Calculated properties

[r2SCAN] triclinic YScAlIn3Te6 [P1, #1] (remark: doubtful): average electron effective mass = 1.12 m_0
[r2SCAN+D3(BJ)] rhombohedral OsSb6O12 [R-3, #148]: mass per unit volume = 6.534 g/cm³, mean NN distance = 1.973 Å
[r2SCAN] La2Pd4GaAl3 [P-4m2], -3.6% uniaxial strain along [001]: unit cell dimension a = 4.520 Å, lattice parameter c = 9.589 Å, mass per unit volume = 7.241 g/cm³, mean NN distance = 2.653 Å, minimum first-shell distance around Pd = 2.452 Å, longest Pd bond length in the first coordination shell = 2.560 Å
[HSE06] orthorhombic CoIn2 [Fddd, #70], [001] axis strained uniaxially by -1.5%: computed bandgap energy = 0.00 eV
[PBEsol] trigonal In3Cu2Co2Sb3 [P3m1, #156] (remark: without LO-TO splitting): maximum zone-center phonon frequency (no LO-TO splitting) = 231 1/cm
[HSE06+D3] AuCl3 [P21/c]: computed bandgap energy = 2.60 eV
[r2SCAN-L] cubic Co8Fe4SnSi3 [Pm-3m, #221]: density of states N(E) averaged over approximately E_F ± 0.4 eV = 0.785 states/eV per atom, spin polarization ratio near the Fermi energy = -54.40 %, maximum atom-resolved spin moment = 2.952 μ_B
[G0W0+BSE] rhombohedral RbCuF6 [R-3, #148], constrained to the RbAuF6 lattice: E_b (lowest direct exciton) = 4.061 eV, spectral position of the lowest-energy bright exciton = 3.286 eV
[r2SCAN] monoclinic WNb2Ge2Si4 [C2/m, #12]: mass per unit volume = 7.844 g/cm³, mean NN distance = 2.654 Å, unit cell dimension a = 12.82 Å, length of lattice vector b = 3.290 Å, lattice parameter c = 8.148 Å, β angle of the conventional unit cell = 129.4 deg
[MACE-MPA-0 (machine-learned potential)] cubic IrAu7 [Fm-3m, #225]: speed of sound (longitudinal, polycrystalline) = 3.241 km/s, aggregate shear-wave velocity V_S = 1.271 km/s, θ_D^el = 165.3 K
[HISS] hexagonal La3CuZrS7 [P63, #173], -2.4% equibiaxial strain in (10-10): computed smallest direct gap = 3.196 eV, direction-averaged hole mass m_h (harmonic mean) = 1.082 m_0
[GW (G0W0@PBEsol)] cubic TiCo [Pm-3m, #221]: density of states N(E) averaged over approximately E_F ± 0.2 eV = 0.660 states/eV per atom, spin polarization ratio near the Fermi energy = 67.70 %
[TM] quaternary Heusler CrFeCoGe [F-43m, #216]: heat of formation = -0.18 eV per atom
[r2SCAN+rVV10] hexagonal Zr6VSb2 [P-62m, #189]: heat of formation = -0.52 eV per atom
[MACE-MPA-0 (machine-learned potential)] monoclinic SnPbSSe [P2/m, #10]: heat of formation = -0.48 eV per atom
[MACE-MPA-0 (machine-learned potential)] monoclinic WNi3 [P21/m, #11]: lowest ω_opt(Γ) (< 0 if imaginary) = 84.22 1/cm
[HSE12s] tetragonal Mo4Ru2NiAl9 [P4mm, #99]: V/N = 14.3 Å^3/atom
[MN15-L] orthorhombic Au4CdHgBr8 [Amm2, #38]: median photon energy of the optical transitions = 6.495 eV
[r2SCAN] orthorhombic scandium disilicide (ScSi2) [Cmcm, #63], [010], [100] shear strain component = +4.5%: mean NN distance = 2.557 Å, minimum first-shell distance around Sc = 2.714 Å, longest Sc bond length in the first coordination shell = 2.987 Å
[PBEsol] tetragonal HfFeBC [P4/nmm, #129], +1.5% equibiaxial strain in (001) (remark: not the ground state): total magnetic moment per atom = 0.30 Bohr magnetons per atom
[r2SCAN+SOC] Ti2MoAl [P4/mmm] (remark: doubtful: it includes the strain energy of another functional's geometry): heat of formation = -0.37 eV per atom
[PBEsol] TlNbO4 [P2/c], on the lattice of InNbO4 (remark: doubtful): direction-averaged hole mass m_h (harmonic mean) = 1.210 m_0
[PET-OMat-S (machine-learned potential)] monoclinic Au2Ni3B2 [C2/m, #12]: incompressibility = 182 GPa
[PBEsol+DMFT] Rh3Te4 [R-3m]: computed bandgap energy = 0.00 eV [experimental value: Rh3Te4 (Cr3S4 type, C2/m): band gap 0 eV (metallic, no gap)]